RhSn (P213)
functional: PBE
K_0: 141 GPa

Al8 Mn3 O18 (P2/c)
functional: r²SCAN+U
ΔE_f: -2.88 eV/atom

C1 Li5 Se2 (C2/m)
functional: PBEsol
ΔE_f: -0.92 eV/atom

CsSrBi (Pnma)
functional: r²SCAN with spin-orbit coupling
VB-edge spin splitting Δ_v from r2SCAN: 0.000 meV
valence-band-edge Rashba constant calculated with r²SCAN: 0.00 eV Å
CB-edge spin splitting Δ_c from r2SCAN: 0.000 meV
r2SCAN Rashba coefficient α_R at the CBM: 0.00 eV Å
valley splitting at the valence band maximum (r2SCAN): 0.000 meV

B2 Ca1 O6 Sn1 (P-31c)
functional: DD-r²SCANH with spin-orbit coupling
bandgap difference (lowest direct − fundamental, DD-r2SCANH): 0.34 eV

SrFeBO4 (P63)
functional: r²SCAN+U
average volume per atom: 12.4 Å³/atom

B2 Ir3 Yb1 (P6/mmm)
functional: PBE
maximum local magnetic moment: 0.16 Bohr magnetons
saturation magnetisation μ_0M_s: 0.02 T
unsigned degree of spin polarisation at E_F: 57 %
FM stabilisation energy against the most favourable competing order: 1 meV per magnetic atom

I3 K1 Pd1 (Cmmm)
functional: r²SCAN+rVV10
ΔE_f: -0.70 eV/atom

Mg1 O6 Ra2 U1 (R-3m)
functional: r2SCAN
ΔE_f: -3.20 eV/atom

Ag1 F3 Pd1 (I4/mcm)
functional: r2SCAN
ΔE_f: -1.30 eV/atom

LuBi2O4I (P4/mmm)
functional: r2SCAN
direction-averaged CLTE at 300 K (full QHA with r2SCAN): 16.8 10⁻⁶/K
r2SCAN phonon-mode CTE compensation ratio −α_neg/α_pos at 300 K: 0.0 %

Bi1 I1 Te1 (P3m1)
functional: r2SCAN
electronic part of the relative permittivity at the r²SCAN level: 10.14
experiment: electronic permittivity 19 (in the basal plane)